Computed values

Compound & Functional & Remark & Result \\
\hline
Ti2GaN(0001) [P63/mmc] on top of 4H SiC(10-10) & r2SCAN+rVV10 & this method failed a lab check: work of separation & interface separation energy 4.66 J/m2 \\
ZnTe(100) [F-43m] on top of KGa3(112) [I-4m2] & r2SCAN+rVV10 & - & interface separation energy 0.657 J/m2; closest atomic contact across the interface 2.45 Å; dipole-induced potential shift at the interface 0.900 eV \\
BaSnO3(110) [Pm-3m] on top of Ca3WO6(10-1) [P21/c] & r2SCAN+rVV10 & - & interface separation energy 2.70 J/m2; closest atomic contact across the interface 2.00 Å; dipole-induced potential shift at the interface 0.409 eV \\
P63/mmc La(0001) on I4/mcm Mo5Si3(110) & r2SCAN+rVV10 & - & interface separation energy 3.07 J/m2; closest atomic contact across the interface 2.83 Å; ΔΦ (La relative to Mo5Si3) -1.17 eV \\
Ti(0001) [P63/mmc] on top of Ag2SO4(001) [Fddd] & r2SCAN+rVV10 & this method failed a lab check: work of separation & interface separation energy 2.99 J/m2 \\
YGe(001) [Cmcm] on top of B6P(01-12) [R-3m] & r2SCAN+rVV10 & this method failed a lab check: work of separation & interface separation energy 2.25 J/m2 \\
Fm-3m Ag(110) on P42/mnm SnO2(100), fit 2 & r2SCAN+rVV10 & this method failed a lab check: work of separation & interface separation energy 1.06 J/m2 \\
Au(111) [Fm-3m] on top of SnO2(110) [P42/mnm], coincidence cell 4 & r2SCAN+rVV10 & this method failed a lab check: work of separation & interface separation energy 1.02 J/m2 \\
Mo(110) [Im-3m] on top of ScGe(111) [Cmcm] & r2SCAN+rVV10 & - & interface separation energy 4.06 J/m2; closest atomic contact across the interface 2.60 Å; ΔΦ (Mo relative to ScGe) 0.497 eV \\
Fm-3m CaF2(110) on Pnma YFeO3(100) & r2SCAN+rVV10 & - & interface separation energy 1.24 J/m2; closest atomic contact across the interface 2.18 Å; dipole-induced potential shift at the interface -0.804 eV \\
AlSb(110) [F-43m] on top of CsS(101) [Immm] & r2SCAN+rVV10 & - & interface separation energy 0.511 J/m2; closest atomic contact across the interface 2.30 Å; dipole-induced potential shift at the interface 2.43 eV \\
Mo(110) [Im-3m] on top of Ti2AlC(0001) [P63/mmc] & r2SCAN+rVV10 & - & interface separation energy 5.02 J/m2; closest atomic contact across the interface 2.59 Å; ΔΦ (Mo relative to Ti2AlC) -0.00917 eV \\